{"formula": "Ga3AlN2Sb2", "sg": "Cm", "xc": "PBEsol", "DOS near E_F (about ±0.2 eV) [states/eV per atom]": 0.213}
{"formula": "B11 AgZr", "xc": "PBEsol", "DOS near E_F (about ±0.2 eV) [states/eV per atom]": 0.562, "⟨v_F⟩ [10⁵ m/s]": 4.781, "directionally averaged bare plasma frequency [eV]": 4.596, "basal-plane Drude plasma energy ħω_p [eV]": 4.702, "intraband plasma frequency ω_p (E ∥ c) [eV]": 4.377, "product of resistivity and electron mean free path, averaged over directions [10⁻¹⁶ Ω m²]": 12.72}
{"formula": "RbO", "sg": "F-43m", "xc": "WC", "DOS near E_F (about ±0.2 eV) [states/eV per atom]": 4.443, "⟨v_F⟩ [10⁵ m/s]": 0.690, "relative energy E_rel (reference: P-62m structure) [meV atom⁻¹]": 734.8}
{"formula": "CrCuKN2", "sg": "P-4m2", "case": "with the lattice vectors of KCuWN2", "xc": "PBEsol", "DOS near E_F (about ±0.2 eV) [states/eV per atom]": 0.352, "spin polarization near E_F [%]": 99.77, "highest spin moment of any atom [Bohr magnetons]": 2.182}
{"formula": "Sn2S3Se", "case": "sheet, on the lattice of W2S3Se", "xc": "LDA", "DOS near E_F (about ±0.2 eV) [states/eV per atom]": 0.261}
{"formula": "SnHg2BaO5", "sg": "P3m1", "xc": "PBE+D3(BJ)", "remark": "doubtful", "DOS near E_F (about ±0.2 eV) [states/eV per atom]": 0.182}
{"formula": "NbWTe4", "sg": "P-6m2", "xc": "rev-vdW-DF2", "DOS near E_F (about ±0.2 eV) [states/eV per atom]": 0.583}
{"formula": "MoTaS4", "sg": "P-6m2", "case": "-2.4% (0001) biaxial strain", "xc": "PBE+D3(BJ)", "DOS near E_F (about ±0.2 eV) [states/eV per atom]": 0.388, "elastic strain energy [meV atom⁻¹]": 19.00, "average in-plane normal stress (+ tensile, − compressive) [GPa]": -7.079}
{"formula": "IrLaGe", "sg": "I4_1md", "case": "uniaxial strain ∥ [001]: -0.8%", "xc": "PBEsol", "DOS near E_F (about ±0.2 eV) [states/eV per atom]": 0.498, "elastic strain energy [meV atom⁻¹]": 0.206, "stress along the uniaxial loading direction (positive for tension) [GPa]": -0.847}
{"formula": "TaBiCa2O6", "sg": "P4/mmm", "xc": "PBE", "remark": "doubtful", "DOS near E_F (about ±0.2 eV) [states/eV per atom]": 0.101}
{"formula": "VTaS5", "sg": "Pm", "case": "under 6 GPa", "xc": "PBEsol", "DOS near E_F (about ±0.2 eV) [states/eV per atom]": 0.416, "highest spin moment of any atom [Bohr magnetons]": 0.000}
{"formula": "half-Heusler BiNiMg", "xc": "PBE", "DOS near E_F (about ±0.2 eV) [states/eV per atom]": 0.494, "⟨v_F⟩ [10⁵ m/s]": 6.507}